MgCd2V2O8 (P21/c) (temperature: 300) was studied in Boltzmann equation in r2SCAN, where its mean fractional phonon linewidth ⟨Γ/ω⟩ at T = 300 K from r²SCAN equals 7.0 % and its relative coherence contribution to the lattice thermal conductivity at 300 K (r2SCAN) equals 62 %.
tetragonal scheelite BiVO4 (I41/a) (temperature: 900, bands: hse06, carriers: electrons, doping: 19) was studied in perturbation theory (r2SCAN), where its ε∞ used in AMSET equals 6.5.
Re3CrCaNa3B8P16(0001) surface (R3m) (treated as non-magnetic) was studied in r2SCAN (remark: may be polar), where its surface formation energy equals 1.45 J/m².
SrZn2Al2Ge2 (strontium zinc aluminum germanide) (P-3m1) was studied in r2SCAN, where its formation energy from the elements equals -0.32 eV atom⁻¹.
Within rev-vdW-DF2, Bi2Te3-type diindium tritelluride is found to have a calculated band gap Eg of 0.00 eV. Measurements on In2Te3 (sphalerite, high-temperature, F-43m) find a band gap of 1.0 eV (298 K, approximate).
Within AMSET without the carriers' screening of phonons (r2SCAN's bands fitted to HSE06's, with spin-orbit coupling), Na2AgSb (sodium silver antimonide) (Cmcm) (temperature: 600, bands: hse06, carriers: electrons, doping: 19) is found to have an electron mobility at 600 K (AMSET) of 37 cm² V⁻¹ s⁻¹, an AMSET electron mobility along the second-best axis at 600 K of 39 cm² V⁻¹ s⁻¹, a fraction of electron scattering due to polar phonons in the pure crystal at 600 K of 95 %, an inverse electron lifetime due to polar phonons in the impurity-free crystal at 600 K of 112.7 per ps, an electron drift mobility μ computed using AMSET at a carrier density of 10¹⁹ cm⁻³ and 600 K of 33 cm² V⁻¹ s⁻¹ and a σ (AMSET, ne = 10¹⁹ cm⁻³, T = 600 K) of 53 S/cm.
Within r2SCAN, Ga4Ru4Ge4Si (Cmce) is found to have a total magnetic moment per atom of 0.00 μ_B/atom.
Within r2SCAN, NaCaHgBi (F-43m) (temperature: 300, carriers: holes, doping: 19) is found to have an AMSET-calculated p-type mobility at 300 K along the axis with the second-highest mobility of 639 cm² V⁻¹ s⁻¹, a fraction of hole scattering due to polar phonons in the pure crystal at 300 K of 87 %, an intrinsic hole–polar-phonon scattering rate at 300 K of 17.9 per ps, an AMSET carrier mobility at a p-type doping level of 10¹⁹ cm⁻³ and T = 300 K of 478 cm² V⁻¹ s⁻¹, a p-type conductivity at p = 10¹⁹ cm⁻³ and 300 K (AMSET) of 774 S/cm and a hole deformation potential Ξh of 1.4 eV.
Ba9Zr8SnO27 (P-31m) was studied in r2SCAN, where its electronic part of the relative permittivity (εel) equals 4.44, its lowest zone-center optical phonon frequency equals 79 1/cm, its ω_max(Γ) with LO–TO splitting equals 781 1/cm, its mean polar phonon frequency equals 134 1/cm and its minimum principal static dielectric constant εs,min equals 44.2.
Within HSE06, on the structure from r2SCAN+U, of the electrons alone, at long wavelengths, Na4CaFe3P4O16 (P2/m) is found to have a RI of 1.664 and an optical anisotropy Δn of 0.029.
LiY6Al3S14 (lithium yttrium aluminum sulfide) (P3) was studied in r2SCAN+rVV10, where its shear modulus G equals 40 GPa and its Young's modulus equals 100 GPa.
Within r2SCAN+rVV10, MgBe4S5 (magnesium beryllium sulfide) (P2_1) is found to have a formation energy from the elements of -1.28 eV atom⁻¹.